Calculated properties

Task: estimate the HSE06 result for interstitial Pt in ScAl7N8 (space group Cm) (an ordered alloy) (remark: this charge state isn't settled).
Answer: distance from the Pt atom to its nearest neighbour, N (charge +4) 2.01 Å, distance from the Pt atom to its nearest neighbour, N (charge +1) 1.89 Å, distance from the Pt atom to its nearest neighbour, N (charge 0) 1.99 Å and distance from the Pt atom to its nearest neighbour, N (charge -2) 2.13 Å